Task: estimate the HSE result for technetium substituting for gallium in GaN (charge +2, spin 1, about C3v symmetry, nucleus: Ga with 4 N at 1.94 to 1.96 Å, 5.53 Å from the atom with the most spin, mean of 3 alike) (remark: the isotropic part lacks core polarization).
Answer: Fermi contact term for ⁶⁹Ga 0.90 MHz and axial hyperfine coupling constant b of ⁶⁹Ga (with A∥ = a + 2b) 0.14 MHz

Task: estimate the PBEsol on HSE06 geometries result for F on O's site next to Zn on Ga's site in β-Ga2O3 [C2/m] (charge +1, spin 1/2, on the Ga site with 4 O at a mean 1.84 Å and the O site with 3 Ga at a mean 1.91 Å, about C1 symmetry, nucleus: Ga with 4 O at 1.82 to 1.88 Å, 3.21 Å from the atom with the most spin) (remark: the isotropic part lacks core polarization).
Answer: Fermi contact term for ⁶⁹Ga -29.9 MHz and axial hyperfine coupling constant b of ⁶⁹Ga (with A∥ = a + 2b) 0.82 MHz

Q: What does HSE give for O on As's site next to interstitial H in zinc-blende GaAs [F-43m] (charge +1, spin 1/2, about Cs symmetry, nucleus: Ga with 1 H at 2.26 Å and 3 As at 2.43 to 2.45 Å, with the most spin) (remark: this charge is never the stable one; the isotropic part lacks core polarization)?
A: The Fermi contact term for ⁶⁹Ga is 916 MHz and the axial hyperfine coupling constant b of ⁶⁹Ga (with A∥ = a + 2b) is 96.7 MHz.